Simulation summary

formula  case  functional  remark  intrinsic-atomic-orbital (IAO) charge of Ga (ground state) [e]
bilayer of a-Al2O3 on top of a-InGaZnO4  Ga atom (bonded to 1 N at 1.78 Å and 2 O at 1.78 to 1.79 Å; bonded to the added N; 0.8 Å into the amorphous InGaZnO4 from the interface) at an O vacancy with 2 N in place of 2 O beside it (charge 0; 0.6 Å into the amorphous InGaZnO4 from the interface) in a stack  HSE06  one small model of the interface; includes a wider rearrangement of the stack  1.10
bilayer of a-SiO2 on top of a-InGaZnO4  Ga atom (bonded to 5 O at 1.87 to 2.07 Å; bonded to the added O; 2.9 Å into the amorphous InGaZnO4 from the interface) at interstitial O (charge -2; 4.4 Å into the amorphous InGaZnO4 from the interface) in a stack  HSE06  one small model of the interface; atoms move off their sites  0.97
amorphous HfO2 on amorphous InGaZn4O7  Ga atom (bonded to 3 O at 1.85 to 1.88 Å and 1 N at 1.96 Å; bonded to the added N; 0.3 Å into the amorphous InGaZn4O7 from the interface) at an O vacancy with added N (charge +2; spin moment 1 μB; 0.6 Å into the amorphous HfO2 from the interface) in a stack  HSE06  one small model of the interface; includes a wider rearrangement of the stack  0.88
Al2O3 film on the Ga-terminated GaAs(001) substrate  Ga atom (bonded to 1 O at 1.86 Å, 1 Cl at 2.22 Å and 2 As at 2.41 to 2.42 Å; bonded to the added Cl; 0.8 Å into the GaAs from the interface) at a Ga dangling bond (backed by two As and one O) with added Cl (charge 0; 0.2 Å into the GaAs from the interface) in a stack  HSE06  one small model of the interface  0.51
fully strained Al0.25Ga0.75N on (0001) GaN  Ga atom (bonded to 3 N at 1.96 to 2.00 Å; 1.9 Å from the defect's centre; 6.1 Å into the Al0.25Ga0.75N from the interface at the N face (000-1) of GaN) at an N vacancy (charge 0; spin moment 1 μB; 6.1 Å into the Al0.25Ga0.75N from the interface at the Ga face (0001) of GaN) in a stack  HSE06  one small model of the interface; the alloy is an ordered stand-in  0.60
Al2SiO5 on GaN(0001)  Ga atom (bonded to 1 H at 1.83 Å and 4 N at 1.96 to 2.02 Å; bonded to the added H; 4.2 Å into the GaN from the interface at the N face (000-1) of GaN) at interstitial H (charge -1; 4.9 Å into the GaN from the interface at the N face (000-1) of GaN) in a stack  HSE06  one small model of the interface  0.82
bilayer of a-Al2O3 on top of a-In3GaZn2O8  Ga atom (bonded to 3 O at 1.78 to 1.81 Å and 1 F at 1.90 Å; bonded to the added F; 0.9 Å into the amorphous In3GaZn2O8 from the interface) at an O vacancy with added F (charge +1; 1.2 Å into the amorphous In3GaZn2O8 from the interface) in a stack  HSE06  one small model of the interface  1.19